Calculated properties

With HSE06, we obtain for an O vacancy with 2 N in place of 2 O beside it near the interface of amorphous HfO2 on amorphous InGaZn4O7 (0.6 Å into the amorphous InGaZn4O7 from interface 1) (remark: one site in one model; shallow levels aren't counted; the defect moves or rebonds away from this site; includes a wider rearrangement of the stack) an equilibrium trap charge state with EF at Ev of a-InGaZn4O7 of 4 e and a stable charge q with the Fermi energy at the amorphous InGaZn4O7 conduction-band edge of 0.00 e.

With HISS, we obtain for an O vacancy with added H and F near the interface of amorphous Al2O3 on amorphous InGaZn4O7 (0.2 Å into the amorphous Al2O3 from interface 1) (remark: one site in one model; shallow levels aren't counted) an equilibrium trap charge state with EF at Ev of a-InGaZn4O7 of 2 e and a stable charge q with the Fermi energy at the amorphous InGaZn4O7 conduction-band edge of 0.00 e.